| Formula | Space group | Case | expt. | Functional | Result |
|---|---|---|---|---|---|
| AlGa₄TaTi₄ | #12 | +2% uniaxial strain along [001] | - | DFT-PBE | lattice parameter a 8.976 Å; b-axis length 3.946 Å; c-axis length 9.125 Å; mass density 6.970 g cm⁻³; average nearest-neighbor distance ⟨dNN⟩ 2.803 Å; shortest center-to-vertex distance in the Ti coordination polyhedron 2.792 Å |
| Sn₈AuNi | #21 | -2% biaxial strain in the (001) plane | - | DFT (LDA) | lattice parameter a 6.210 Å; b-axis length 11.11 Å; c-axis length 6.440 Å; mass density 9.008 g cm⁻³; average nearest-neighbor distance ⟨dNN⟩ 2.671 Å; shortest center-to-vertex distance in the Ni coordination polyhedron 2.643 Å |
| ordered Sn₀.₅Ge₀.₅ | #187 | - | - | DFT-PBEsol | lattice parameter a 4.306 Å; c-axis length 7.105 Å; mass density 5.571 g cm⁻³; average nearest-neighbor distance ⟨dNN⟩ 2.559 Å; shortest center-to-vertex distance in the Sn coordination polyhedron 2.643 Å; distance from Sn to its farthest first-shell neighbor 2.835 Å |
| ordered W₀.₅Mo₀.₅S₀.₅Te₁.₅ | #156 | - | - | rVV10 | lattice parameter a 3.492 Å; c-axis length 13.81 Å; mass density 7.905 g cm⁻³; average nearest-neighbor distance ⟨dNN⟩ 2.664 Å; shortest center-to-vertex distance in the Mo coordination polyhedron 2.744 Å; distance from Mo to its farthest first-shell neighbor 2.749 Å |
| ordered Cd₀.₅Zn₀.₅S | #160 | - | - | DFT-PBEsol | lattice parameter a 3.940 Å; c-axis length 39.23 Å; mass density 4.570 g cm⁻³; average nearest-neighbor distance ⟨dNN⟩ 2.391 Å |
| AlScO₃ | #140 | at 16 GPa | AlScO3 (perovskite, Pnma) at ambient pressure: density = 4.28 g/cm³ | DFT-PBEsol | lattice parameter a 4.964 Å; c-axis length 7.086 Å; mass density 4.563 g cm⁻³; average nearest-neighbor distance ⟨dNN⟩ 1.873 Å |
| Ag3As | P63cm | +3% biaxial strain in the (0001) plane | - | DFT-PBEsol | lattice parameter a 7.990 Å; c-axis length 7.929 Å; mass density 9.058 g cm⁻³; average nearest-neighbor distance ⟨dNN⟩ 2.665 Å; shortest center-to-vertex distance in the As coordination polyhedron 2.626 Å; distance from As to its farthest first-shell neighbor 3.391 Å |
| CoRuSi₄ | #123 | - | - | DFT-PBEsol | lattice parameter a 3.723 Å; c-axis length 5.862 Å; mass density 5.565 g cm⁻³; average nearest-neighbor distance ⟨dNN⟩ 2.316 Å |